Computed values

r²SCAN+rVV10 run on a-SiO₂ with 4.1 surface OH sites per nm², band of the torsion of CH3 bonded to C (mixed with the Hf-N stretch of N bonded to two C and Hf; one mode per cell) at the reacting site after the step (O)2Hf(NEtMe)2* + H2O → (O)2Hf(NEtMe)(OH)* + HNEtMe (earlier: Hf(NEtMe)4 binds at O-H and loses NEtMe as HNEtMe, then the grafted group loses NEtMe as HNEtMe to another O-H), supercell cross-section 1.5 nm² (remark: one small patch, and a learned potential made the glass; the product may have lower forms) finished: fraction of the band's vibrational character from the assigned motion = 28 %